cubic TiIr2Zn (Fm-3m) by HSE06 → net spin moment 0.00 μB/atom
Ti2InC MAX phase by PBEsol → 300 K nanowire resistivity for a square cross section 8 nm on a side 18.2 μΩ cm
trigonal Y3AgCuAuTe6 (P3m1) by AMSET without the carriers' screening of phonons (r2SCAN's bands fitted to HSE06's, with spin-orbit coupling) → relative contribution of polar optical phonons to hole scattering in the pure crystal at 900 K 96 %, ratio of the maximum p-type power factor along the best axis to the worst-axis power factor at the same carrier concentration (AMSET, 900 K) 12.8, maximum p-type power factor along the best axis at 900 K from AMSET 11.8 μW/(cm K²), electrical conductivity σ computed with AMSET for 10¹⁹ cm⁻³ hole doping at 900 K 27 S/cm, μh (p = 10¹⁹ cm⁻³, 900 K, AMSET) 17 cm²/(V s)
hexagonal VC (vanadium(IV) carbide) (P6_3/mmc) by r2SCAN+rVV10, for the best-conducting or the mean polarisation (remark: above a zero of ε1 at 1.36 eV that is too damped to count) → energy of the lowest-lying plasmon mode for the most conducting or the mean polarization 12.84 eV
cubic HfZr2N4 (Fd-3m) by a learned potential, quasi-harmonic to first order, on a structure that the potential relaxed and DFT didn't → linear thermal expansion coefficient αc at 300 K calculated with a machine learning interatomic potential 5.0 10⁻⁶/K
rhombohedral Mg2BeN2 (R-3m), temperature: 300, grain: 20 by r2SCAN → c-axis κ_lat at 300 K from first-principles Boltzmann transport (r²SCAN) 34.14 W/(m K)
MgHgS2 (R-3m) by HSEsol → computed energy gap 2.42 eV
rhombohedral Li4TaH9 (R3) by r2SCAN → ρ 3.02 g/cm3, energy above the lowest-energy combination of other phases -29 meV/atom, cohesive energy 2.87 eV/atom
Mg2RhAg (Fm-3m), wavelength: 633, thickness: 10 by PBEsol, from the optical spectrum → Drude plasma frequency 6.57 eV
LiCaN (P21/c) by r2SCAN → net spin moment 0.00 μB/atom
orthorhombic RbGdTi2O6 (Cmc2_1) by HSE06 → optical permittivity ε_opt 4.36, lowest Γ-point optical vibrational wavenumber 75 cm⁻¹, highest phonon frequency at Γ with the non-analytical term correction 890 cm⁻¹, average frequency of the IR-active modes 218 cm⁻¹
tetragonal ZnBeTe2 (I-42d), temperature: 300 by Boltzmann equation in r2SCAN → r2SCAN direction-averaged lattice thermal conductivity κL at 300 K 15.9 W/(m K), lowest directional κL at 300 K (r2SCAN, phonon BTE) 15.13 W/(m K), κL,max/κL,min at 300 K (r2SCAN, BTE) 1.08, average phonon linewidth-to-frequency ratio at 300 K from the Boltzmann transport equation with r2SCAN 0.52 %, fraction of the phonon thermal conductivity carried by interband tunneling at 300 K (r2SCAN BTE) 0.92 %
monoclinic Li4Fe2Cr3V3O16 (Cm) by r2SCAN+U → largest atomic magnetic moment 3.92 μB, volume magnetization μ0M 0.04 T, energetic preference for ferromagnetism over the lowest-lying alternative ordering -40 meV per magnetic atom
tetragonal RbSnBi (1 1 0) (I-42d) by r2SCAN → specific surface energy 0.19 J/m²
monoclinic BaPdF5 (C2/c) by HSE06 with independent particles → constringence from HSE06 hybrid-functional bands 3.7, independent-particle optical dielectric constant from the HSE06 band structure 3.34, α_HSE06(193 nm) 34.39 per μm
orthorhombic LaWB4 (Pbam) by r2SCAN → static k value 33.6
rhombohedral Ti5Ga2C3 (R-3m) by r2SCAN → mean atomic volume 12.9 Å^3/atom
orthorhombic Ti2O (dititanium monoxide) (Pbcn) by r2SCAN → net spin moment 0.00 μB/atom
trigonal Mg5N2S2 (P-3m1) by r2SCAN+rVV10 → computed energy gap 2.61 eV
orthorhombic GaSeCl (Pnnm) by HSE06+D3 → computed energy gap 3.76 eV
monoclinic Cu2CdTiS4 (Pc) by r2SCAN → net spin moment 0.00 μB/atom
rhombohedral TlSe (thallium monoselenide) (R-3m) by rev-vdW-DF2 → formation enthalpy -0.13 eV/atom; vs expt.: TlSe (α, I4/mcm): formation enthalpy -61 kJ/mol (298.15 K, electrochemical cell)
AlSi8S (P-3m1) by rev-vdW-DF2 → mean atomic volume 20.7 Å^3/atom
Co3Mn7O11 (P21) by r2SCAN+U (remark: the magnetic order is undecided) → largest atomic magnetic moment 4.03 μB, volume magnetization μ0M 0.27 T, energetic preference for ferromagnetism over the lowest-lying alternative ordering -92 meV per magnetic atom
tetragonal Ba2AgO4 (I4/mmm) by r2SCANh → net spin moment 0.00 μB/atom
tetragonal La2BiHfO4 (P4/mmm) by r2SCAN → formation enthalpy -3.10 eV/atom
triclinic PbBi6O12 (1 -1 0) (P-1) by r2SCAN (remark: perhaps lowered by a distortion) → specific surface energy 0.41 J/m²
MoZn2 (I4/mmm) by a learned potential, on a structure that the potential relaxed and DFT didn't → volume of the MLFF-optimized structure without DFT optimization 14.57 Å^3/atom, formation energy from a machine-learning potential on its own relaxed structure without DFT relaxation 0.090 eV/atom, ML-potential decomposition energy (negative if stable, structure relaxed by the potential and not by DFT) 142 meV/atom
rhombohedral MgZrO3 (magnesium zirconium trioxide) (R3c) by Boltzmann equation in r2SCAN → fraction of the phonon thermal conductivity carried by interband tunneling at 300 K (r2SCAN BTE) 3.54 %, κL,max/κL,min at 300 K (r2SCAN, BTE) 1.10, lowest directional κL at 300 K (r2SCAN, phonon BTE) 10.27 W/(m K), average phonon linewidth-to-frequency ratio at 300 K from the Boltzmann transport equation with r2SCAN 1.51 %, isotropic average of the lattice thermal conductivity tensor at 300 K (Boltzmann transport, r2SCAN meta-GGA) 10.60 W/(m K)
orthorhombic Be5ZnAs2Se3 (Imm2) by r2SCAN+rVV10 → shear modulus 52 GPa, Young modulus 129 GPa
monoclinic CaDy3WMn3B16 (Pm) by r2SCAN → bulk elastic modulus 202 GPa
tetragonal Ca4GeSe5 (I4) by r2SCAN+rVV10 → mean atomic volume 25.4 Å^3/atom